amorphous SiO<sub>2</sub> surface with OH at an areal density of 4.1 nm⁻², surface O atom (bonded to Si, and to B of the adsorbate; accepting an H bond from O; 0.7 Å below the adsorbate-free surface's top heavy atom) beside reacted BH3 (split into BH2 (on O) and H (on Si)), coverage 0.69 × 10¹⁴ cm⁻² by r²SCAN on r²SCAN+rVV10 geometries (remark: one small patch, and a learned potential made the glass; the surface is metastable, as it has a lower form; other products may be lower) → Bader atomic charge q(O) in the electronic ground state -1.60 e, final-state Bader charge of O, including the core-hole charge -0.91 e